First-principles data

With DFT-PBE, we obtain for NaSr2RuO6 (space group P21/c) a largest atomic moment of 0.48 μB, a magnetisation of 0.08 T, a size of the spin polarisation at Fermi level of 96 % and a lead of parallel spins over the best other order of 15 meV per magnetic atom.
Calculations on RbFeTe2 (space group I-4m2, No. 119) with r2SCAN+rVV10 yield a largest atomic moment of 3.42 μB and a magnetisation of 0.00 T.
Calculations on LiMn2F6 (space group C2/c) with DFT-PBE yield a largest atomic moment of 3.98 μB, a magnetisation of 0.00 T and a lead of parallel spins over the best other order of -7 meV per magnetic atom.
Calculations on CaSc5O3 (space group P-3m1, No. 164) with DFT (r2SCAN) yield a largest atomic moment of 0.34 μB, a magnetisation of 0.00 T, a size of the spin polarisation at Fermi level of 0.0 % and a lead of parallel spins over the best other order of -4 meV per magnetic atom.
Calculations on Li3Ni2FeO6 (space group C2/m, No. 12) with DFT (r2SCAN) (remark: the magnetic order is undecided) yield a largest atomic moment of 3.83 μB, a magnetisation of 0.00 T, a size of the spin polarisation at Fermi level of 0.0 % and a lead of parallel spins over the best other order of -1 meV per magnetic atom.
Calculations on TiV2O4 (space group Cmmm, No. 65) with DFT (r2SCAN) yield a largest atomic moment of 1.94 μB, a magnetisation of 0.00 T and a lead of parallel spins over the best other order of -279 meV per magnetic atom.
With DFT (r2SCAN), we obtain for Gd2Rh6B (space group R3m) a largest atomic moment of 7.10 μB, a magnetisation of 0.55 T and a size of the spin polarisation at Fermi level of 10 %.
With r2SCAN+rVV10, we obtain for CsNbI3 (space group P-6m2, No. 187) a largest atomic moment of 1.74 μB, a magnetisation of 0.00 T and a lead of parallel spins over the best other order of -229 meV per magnetic atom.
With DFT (r2SCAN), we obtain for CsZnVF6 (space group Imma, No. 74) a largest atomic moment of 1.51 μB, a magnetisation of 0.00 T and a lead of parallel spins over the best other order of -2 meV per magnetic atom.
Calculations on Na7Co2O8 (space group Pm, No. 6) with DFT (r2SCAN) (remark: the magnetic order is undecided) yield a largest atomic moment of 2.70 μB, a magnetisation of 0.46 T, a size of the spin polarisation at Fermi level of 100 % and a lead of parallel spins over the best other order of 4 meV per magnetic atom.
Calculations on TiTcO4 (space group P21/c, No. 14) with r2SCAN+U yield a largest atomic moment of 1.29 μB, a magnetisation of 0.00 T and a lead of parallel spins over the best other order of -156 meV per magnetic atom.
With r2SCAN+U, we obtain for Li3Cr3SiO8 (space group P2/m) a largest atomic moment of 2.41 μB, a magnetisation of 0.00 T and a lead of parallel spins over the best other order of -70 meV per magnetic atom.
Calculations on SrCaMn2O6 (space group C2221, No. 20) with r2SCAN+U yield a largest atomic moment of 2.50 μB and a lead of parallel spins over the best other order of -42.5 meV per magnetic atom.
Calculations on NaMnSnO4 (space group Pnma, No. 62) with r2SCAN+U+rVV10 yield a largest atomic moment of 3.36 μB, a magnetisation of 0.00 T and a lead of parallel spins over the best other order of -35 meV per magnetic atom.
Calculations on Sr2FeInO5 (space group Ima2, No. 46) with DFT (r2SCAN) yield a largest atomic moment of 3.56 μB, a magnetisation of 0.00 T and a lead of parallel spins over the best other order of -171 meV per magnetic atom.
With DFT (r2SCAN), we obtain for Nb5Fe9Be2Ga2 (space group P-6m2, No. 187) a largest atomic moment of 2.44 μB, a magnetisation of 0.24 T, a size of the spin polarisation at Fermi level of 1 % and a lead of parallel spins over the best other order of -31 meV per magnetic atom.